First-principles data

compound; space group; system; functional; remark; result
4H-SiC; -; P–vacancy defect pair (PSi–VSi), ground-state structure at each charge state q; DFT-HSE06; "the spin is unsure; its two charges lie on unlike sites or axes; not checked against measurements"; "Fermi level above EV at which the stable charge state changes between 0 and -1, for a hydrostatic volume change of -1.5% 1.812 eV; Fermi level above EV at which the stable charge state changes between 0 and -1, for a hydrostatic volume change of +1.5% 1.779 eV; (0/-1) charge transition level above the VBM at -2% biaxial strain in the (001) plane 1.751 eV; (0/-1) charge transition level above the VBM at +2% biaxial strain in the (001) plane 1.638 eV; defect level E(0/-1) − Ev in the most stable orientation, uniaxially stressed along [100] to -1% strain 1.728 eV; defect level E(0/-1) − Ev in the most stable orientation, uniaxially stressed along [100] to +1% strain 1.745 eV"
monoclinic HfO2; -; F–S defect pair (FO–SO), ground-state structure at each charge state q; DFT-HSE06; "the pair may not be bound; not checked against measurements"; "Fermi level above EV at which the stable charge state changes between +3 and +1, for a hydrostatic volume change of -1.5% 1.800 eV; Fermi level above EV at which the stable charge state changes between +3 and +1, for a hydrostatic volume change of +1.5% 1.890 eV; (+3/+1) charge transition level above the VBM at -2% biaxial strain in the (001) plane 1.979 eV; (+3/+1) charge transition level above the VBM at +2% biaxial strain in the (001) plane 1.793 eV; ε(+3/+1) − E_VBM under [100] uniaxial stress at -1% strain 1.843 eV; ε(+3/+1) − E_VBM under [100] uniaxial stress at +1% strain 1.843 eV"
HfSiO4; I4_1/amd; N–Ti defect pair (NO–TiHf), ground-state structure at each charge state q; DFT-HSE06; "the supercell may bias an open shell's anisotropy; not checked against measurements"; "Fermi level above EV at which the stable charge state changes between 0 and -1, for a hydrostatic volume change of -1.5% 2.268 eV; Fermi level above EV at which the stable charge state changes between 0 and -1, for a hydrostatic volume change of +1.5% 2.172 eV; (0/-1) charge transition level above the VBM at -2% biaxial strain in the (001) plane 2.270 eV; (0/-1) charge transition level above the VBM at +2% biaxial strain in the (001) plane 2.124 eV; defect level E(0/-1) − Ev in the most stable orientation, uniaxially stressed along [100] to -1% strain 2.248 eV; defect level E(0/-1) − Ev in the most stable orientation, uniaxially stressed along [100] to +1% strain 2.210 eV"
aluminum nitride (AlN); -; Hf–Si defect pair (HfAl–SiAl), ground-state structure at each charge state q; DFT-HSE06; not checked against measurements; "Fermi level above EV at which the stable charge state changes between +1 and 0, for a hydrostatic volume change of -1.5% 4.681 eV; Fermi level above EV at which the stable charge state changes between +1 and 0, for a hydrostatic volume change of +1.5% 4.584 eV; (+1/0) charge transition level above the VBM at -2% biaxial strain in the (001) plane 4.694 eV; (+1/0) charge transition level above the VBM at +2% biaxial strain in the (001) plane 4.508 eV; defect level E(+1/0) − Ev in the most stable orientation, uniaxially stressed along [100] to -1% strain 4.646 eV; defect level E(+1/0) − Ev in the most stable orientation, uniaxially stressed along [100] to +1% strain 4.624 eV"